{"formula": "hydroxylated wurtzite ZnO(0001), with 5.6 bridging OH per nm²", "case": "etch step *Zn + *OH + HF(g) + HF(g) → *Zn-F + HF(g) + H2O(g) (HF turning OH into H2O, with a second HF as the proton's relay), 1.08 nm² cell", "xc": "r2SCAN+rVV10", "remark": "the polar slab has an unscreened field", "highest occupied level of the slab (before the step, relative to vacuum) [eV]": -4.21, "lowest unoccupied level of the slab (before the step, relative to vacuum) [eV]": -2.67, "highest occupied level of the slab (after the step, with any gaseous product gone, relative to vacuum) [eV]": -4.83, "lowest unoccupied level of the slab (after the step, with any gaseous product gone, relative to vacuum) [eV]": -3.26}